First-principles data

Li3N in P6/mmm, (10-10) surface, 12.5 Å thick film; HSE06@PBE; computed band-gap energy: 1.86 eV [measured: bulk Li3N (P6/mmm): band gap 2.2 eV (300 K)]
Ga6PAs3Sb2 in P1, neutral V(Ga) (next to 1 As, 2 P and 1 Sb), 24-atom host supercell; GGA-PBE; mean radial shift ⟨Δr⟩ of the defect's first neighbours (negative if inward): -0.164 Å; greatest distance moved by any host atom: 0.504 Å
ZrTi3N4 in Pm-3m, neutral Ti(Zr), 32-atom host supercell; GGA-PBEsol; D(E) averaged from about 0.4 eV below to about 0.4 eV above E_F: 0.415 states/eV per atom
Hf3SeS5, sheet; r²SCAN; ionization potential (IP): 6.47 eV